Computed values

silver palladium platinum sulfide Ag2PdPt3S8 (space group P2/m) / r2SCAN+rVV10 / total magnetic moment per atom 0.00 Bohr magnetons per atom